Calculated properties

Crystal	System	Method	Remark	net per-cycle Mo growth at 100 °C [atoms/nm²]	net per-cycle Si growth at 100 °C [atoms/nm²]
thermal ALD of MoSi2 on Si-terminated hexagonal MoSi2(10-11) from MoH2Cp2, then SiCl4, then H2	doses: 10 Pa for 2 s then 100 Pa for 10 s then 100 Pa for 10 s, with 5 s purges	a mean-field microkinetic model on r2SCAN+rVV10//rev-vdW-DF2 (worse than guessing on published processes)	this model missed its lab check; growth from the precursor alone may be false; the model has no sink for the precursor's carbon, so any that stays limits growth; no growth of MoSi2; that may be false, as this functional puts deposition too far uphill	0.00	0.00